DFT results

Formula; Symmetry; Theory; Remark; Highest zone-center phonon frequency [cm⁻¹]
SrGeOSe2; P212121; DFT (PBEsol); without LO-TO splitting; 750
cubic TaRuCoGa; F-43m; SevenNet-0 (machine-learned potential); without LO-TO splitting; 159
trigonal Cs₂KI₃; P-3m1; PET-OMat-S (machine-learned potential); without LO-TO splitting; 101
tetragonal LaAg₂Sn₂; I4/mmm; DFT (PBEsol); without LO-TO splitting; 199
tetragonal Hf₂MnIn; P4/mmm; PET-OMat-S (machine-learned potential); without LO-TO splitting; 190
tetragonal LaRhPF; P4/nmm; DFT (PBEsol); without LO-TO splitting; 388
hexagonal Ti₄GaSn; P-6m2; DFT (PBEsol); without LO-TO splitting; 314
tetragonal BaIn₄Bi₂; P4₂/mnm; PET-MAD-S 1.6 (machine-learned potential); without LO-TO splitting; 108